Computed values

[r²SCAN] TiAl3 (I4/mmm), Au on Al's site, the lowest of the inequivalent sites: Bader charge on Au = -2.58 e, magnetic moment on the Au atom = 0.0 μB, defect relaxation volume = 1.8 Å³, minimum Au-Al distance = 2.69 Å, minimum Au-Ti distance = 2.91 Å
[r²SCAN] α-quartz germanium(IV) oxide, substitutional Zn on the Ge site (remark: this charge state isn't settled): dNN(Zn–O) at q = 0 = 1.85 Å, Zn displacement from the ideal lattice site, charge state 0 = 0.11 Å
[r2SCAN+rVV10] one Sb atom on a suspended graphene membrane with two adjacent carbon atoms missing, where it lands, in a periodic sheet of 70 atoms: work function of the face carrying the atom = 4.53 eV
[RPBE//r2SCAN+rVV10] InF3(01-12) surface, vacancy left by removing a top In atom (originally bonded to 6 F) and 3 F, 1.17 nm² cell (remark: not checked against measurements): change in energy once the other metal atoms can change sites = -0.73 eV
[LAK] Zr5CuSb3 (No. 193), r2SCAN structure: specific Sharvin conductance, (0001) plane = 0.458 ×10¹⁵ S/m², specific Sharvin conductance, (10-10) plane = 0.219 ×10¹⁵ S/m², specific Sharvin conductance, (11-20) plane = 0.223 ×10¹⁵ S/m², specific Sharvin conductance, (10-11) plane = 0.395 ×10¹⁵ S/m²
[rev-vdW-DF2//r2SCAN+rVV10] bare tungsten(110), reaction [C5H14NSi]* + AlMe3 → Me* + [C5H14NSi]AlMe2* (AlMe3 = trimethylaluminium) at a full inhibitor layer of (dimethylamino)trimethylsilane (bound by SiMe3(NMe2) → SiC5H14N* + ½ H2; 2.0 per nm²), 1.48 nm² cell (remark: not checked against measurements; other bonds change too): E(adsorbed products) − E(separated reactants) = -1.27 eV
[r²SCAN] elemental silicon (No. 227), B_i at the Lomer dislocation, Burgers vector 1/2⟨110⟩, line along ⟨110⟩, glide plane (001), core structure: 5/7 ring, one defect per 15.4 Å of line (remark: this method missed its lab check; the crystal between the cell's cores is strongly sheared): segregation energy to the dislocation with EF at VBM + 0.21 eV, sign chosen so that positive means attraction = 1.47 eV, segregation energy to the dislocation with EF at VBM + 0.54 eV, sign chosen so that positive means attraction = 2.09 eV
[rev-vdW-DF2] Mo(H2O)(NH) adsorbed on Mo/N-terminated β-Mo2N(001): net charge of the adsorbed species by Bader analysis = -0.19 e, adsorption-induced work function shift Δφ for a surface area of 1.08 nm² per adsorbate = -0.44 eV, highest adsorbate normal-mode frequency (harmonic approximation) = 3530 cm-1
[RPBE//rev-vdW-DF2] CH2N* dissociation to CH2* + N* on Si-terminated RhSi(011), a MnP-type structure indexed with b < a < c: activation energy (Ea) relative to the adsorbed reactant state = 2.22 eV
[HSE06 on r2SCAN+rVV10 geometries] isolated GaN(0001) slab of 2 cation planes built from the P6_3mc wurtzite phase, 2×2 cell, with 3 × (OH⁻ added on the positive face and H⁺ added on the negative face) per 35 Å² cell (remark: not checked against measurements; sensitive to the arrangement of H): ΔE_vac (P+ surface minus P− surface) = 2.43 eV
[LC-ωPBE] Ga dangling bond back-bonded to three N atoms near the interface of SiO2 on the polar faces of GaN, 0.7 Å into the GaN from interface 1, the Ga face, (0001), of GaN against SiO2, total charge 0, reaction: among the atoms of Ga• + HCl, a step that breaks O-H and forms Ga-Cl (remark: one path at one site in one model; a more direct path may be much lower; an end point may not be fully relaxed; no saddle lies above both ends; not checked against measurements): ETS − EIS = 1.00 eV
[ωB97M(2)//PBE0-D3(BJ)] gas-phase reaction (CH3)3CNH2 → CH3C(CH3)CH3 + NH2 (remark: not checked against measurements): reaction enthalpy ΔrH at T = 298 K = 364.3 kJ/mol
[LDA] polar orthorhombic (Pca21) Hf0.5Zr0.5O2 with La on 12.5% of the cation sites and compensating vacancies on 3.12% of the O sites, stress-free, one quasi-random Hf14Zr14La4O62 cell, single domain, axis 1 the long one and 3 along the polarization as counted from fluorite (remark: not checked against measurements): C44 = 74 GPa, C55 = 63 GPa, C66 = 80 GPa
[rev-vdW-DF2//r2SCAN+rVV10] SnF4(001) surface, reaction Sn* + 4 F* + 2 SiCl4(g) → Sn vacancy + SnF2Cl2(g) + 2 SiFCl3(g) at a top Sn atom (originally bonded to 6 F), 1.65 nm² cell (remark: r2SCAN+rVV10 missed its lab check on which materials etch): energy of the overall reaction per atom removed = 1.53 eV
[r²SCAN] zinc telluride (No. 216), anti-phase boundary on the (110) plane, after sliding sideways from the ideal structure, under 3% compressive strain along the plane's normal, counting the work against that constant stress: excess volume per unit fault area, ΔV/A = 0.11 Å
[HSE06 on r2SCAN+rVV10 geometries] 180° domain wall on the (21-30) plane in wurtzite Zn0.583Mg0.417O, an IDB* with a kink every 2½ cells, whose step moves those kinks, one random arrangement of 216 sites (remark: not checked against measurements): wall energy = 145 mJ/m²
[r2SCAN+rVV10//rev-vdW-DF2] CO2 adsorbed on Mo(110) precovered with 7.1 CO per nm², 1.12 nm² cell (remark: the same calculation in rev-vdW-DF2 missed its lab check on clean surfaces): ΔE_ads (negative for stable adsorption) = -1.21 eV, ΔE_ads relative to the clean surface (positive = weaker adsorption) = 0.57 eV
[LAK + Boltzmann transport with a constant mean free path] Ca7Tl3N2 (No. 65), r2SCAN structure, axes c < a < b (remark: the same calculation in r2SCAN missed its lab check; a component's sign depends on the scattering that is assumed; may not be converged; so anisotropic that a polycrystal's value can lie far from the mean): low-field ordinary Hall constant at 295 K for a field applied along the a direction (positive if hole-like) = -0.425 ×10⁻¹⁰ m³/C, ordinary RH at 295 K (H ∥ b, low-field limit, negative if electron-like) = 0.390 ×10⁻¹⁰ m³/C, ordinary weak-field Hall coefficient at 295 K with the field along the c axis (negative for electron-like carriers) = 13.6 ×10⁻¹⁰ m³/C, direction-averaged ordinary low-field Hall coefficient RH at 295 K (negative for electrons) = 4.52 ×10⁻¹⁰ m³/C
[harmonic transition-state theory on r2SCAN+rVV10//rev-vdW-DF2] Ru(CH2CHCHCH2)(CO)3* + O* -> Ru(CH2CHCHCH)(CO)3* + OH* on Ru (0001) (remark: the same calculation in rev-vdW-DF2 missed its lab check on barriers; a much lower path may exist): log10 k_fwd (s⁻¹ per site, unit coverages) at 200 °C = -15.2, log10 k_fwd (s⁻¹ per site, unit coverages) at 300 °C = -10.1, log10 k_fwd (s⁻¹ per site, unit coverages) at 400 °C = -6.5, log10 of the reverse reaction rate per site in s⁻¹ at unit coverages and 300 °C = -6.9
[r2SCAN+rVV10] MoSe2 (4 ML, layer sequence AbA BcB AbA BcB), sites lettered from the bottom, anions in capitals (remark: not checked against measurements): binding energy per interface between layers = 21.69 meV Å⁻²
[r2SCAN+rVV10] wurtzite-structure Al0.67Sc0.33N with 8.33% of its cation sites occupied by La, (0001) film at -2% biaxial strain, one quasi-random Al28Sc16La4N48 cell (remark: this method missed its lab check): ion-clamped dielectric constant perpendicular to c = 5.47, ε∞ (E ∥ c) = 5.57
[RPBE//rev-vdW-DF2] Al(N(CH3)2)2Cl on Al/Rh-terminated RhAl(110) (remark: the same calculation in rev-vdW-DF2 missed its lab check): ΔE_ads (negative for stable adsorption) = -1.11 eV, formation energy E_f with respect to solid aluminum and gaseous CH4, NH3, HCl and H2 = 2.09 eV
[PBE0-D3(BJ)//ωB97X-D3(BJ)] MoO2Cl2 + Al(C2H5)3 → MoO2(C2H5)Cl + Al(C2H5)2Cl (gas-phase ligand exchange) (remark: not checked against measurements; DFT didn't confirm the whole path; part of the path wasn't followed, so the barrier may be higher): Δ‡H at 298 K referenced to the separated reactants (singlet reaction path) = -45.6 kJ/mol
[r²SCAN] H-terminated Si0.5Ge0.5(100)-(2×1) (one H per dimer atom) after addition of 3.3 HCl per nm², recoil ejection of SiCl3 from the surface, kick along the outward normal to the group SiCl3 as a whole, which has 1 Si-Ge bond to the surface and whose Si lies 1.19 Å below the highest atom, 1.22 nm² cell at 0 K (remark: Bader's method divides the host's own bonds unreliably): QTAIM charge of the kicked Si atom prior to the kick = 2.15 e, mean Bader charge ⟨q_Ge⟩ of its bonding partners before the recoil = 0.15 e
[LAK on r2SCAN geometries] amorphous oxide of In and Ga in the atomic ratio 3:1, O atom (bonded to 3 In and 1 Ga; 2.75 Å from the defect) at an O vacancy holding one H (charge -1; as H on metal; the missing O was bonded to 1 In and 2 Ga; nearest metals Ga at 1.8 Å, In at 2.0 Å, Ga at 2.7 Å, Ga at 3.0 Å and Ga at 3.5 Å) (remark: such values missed their lab check; a learned potential made the glass; it may ionize in a larger cell; metals trap two of the electrons, and in HSE06 such forms are almost never as stable as charge +1): ¹⁷O QCC (C_Q) = 3.05 MHz
[ωB97M-V//ωB97X-D3(BJ)] reaction GaBrI⁺(g) → GaBr⁺(g) + I(g) (remark: not checked against measurements): energy change on dissociation at 0 K = 2.80 eV
[CCSD(T)//ωB97X-D3(BJ)] gaseous Mo(CO)2(CNMe), name: dicarbonyl(methyl isocyanide)molybdenum (remark: not checked against measurements): vertical electron affinity EA_v = 0.81 eV, EA_adiab = 1.10 eV, VDE of the anion = 1.16 eV
[r²SCAN] amorphous In-Ga-Zn oxide (In:Ga:Zn = 2:1:3), O atom (bonded to 1 Ga and 3 Zn; 3.13 Å from the defect) at interstitial H (charge -1; as a hydroxyl; nearest metals Ga at 2.4 Å, Zn at 2.5 Å, Zn at 2.5 Å, In at 2.5 Å and Zn at 2.6 Å) (remark: not checked against measurements; a learned potential made the glass; it may ionize in a larger cell; metals trap two of the electrons, and in HSE06 such forms are almost never as stable as charge +1; includes a lasting rearrangement of the glass; without the cell's charged background, about 0.2 eV higher per unit of positive charge; with the core hole its sign may differ): O 1s binding energy shift in the initial-state approximation, relative to the O mean in the pristine film = 0.05 eV, initial-state O 1s core-level shift (CLS) from the same atom's binding energy in the pristine structure = 0.32 eV
[r2SCAN+rVV10] bare copper(111), reaction RuO4 → RuO4* (between the inhibitors) at a full inhibitor layer of butylamine (bound by BuNH2 → C4H10N* + ½ H2; 6.1 per nm²), 1.48 nm² cell (remark: not checked against measurements; the adsorbed precursor is ionized, so this holds only at about one per cell; the top may be a constrained point on the way into the layer): ΔE‡ (from the adsorbed state) = 1.25 eV
[r²SCAN] Ru2Si (No. 62), vacancy-mediated Ru self-diffusion jump, 2.73 Å jump with fractional vector 0.15, 0, -0.35, from the 4c Ru site whose nearest neighbor is Si at 2.45 Å to the 4c Ru site whose nearest neighbor is Si at 2.44 Å (remark: not checked against measurements): activation barrier for the jump = 2.17 eV, reverse migration barrier = 1.98 eV
[r²SCAN] S replacing Sc at the Σ3 (112) symmetric tilt boundary about [1-10] in Cu3Au-type Al3Sc, substituting for Sc 0.5 Å from the boundary plane, one solute atom per 1.64 nm² (remark: not checked against measurements; the solute relaxes over 1 Å off that site): impurity segregation energy with respect to a substitutional lattice site in bulk Al3Sc (negative if bound) = -1.80 eV
[transition-state theory on r2SCAN+rVV10] amorphous Al2O3, reaction Al-O + HF → Al-F + H-O of one molecule with one Al-O bond, at one 1.85 Å bond picked for a low transition state, with the attacked Al bonded to 5 O, and the leaving O to 3 Al at angles of 92° and 145° to the bond (remark: not checked against measurements; a learned potential made the glass; the attacked bond doesn't fully break; no tunnelling or back reaction): pre-exponential factor including the ZPE term at 25 °C (log10 of the value in s⁻¹) = 12.7, pre-exponential factor including the ZPE term at 400 °C (log10 of the value in s⁻¹) = 12.6, pre-exponential factor including the ZPE term at 900 °C (log10 of the value in s⁻¹) = 12.6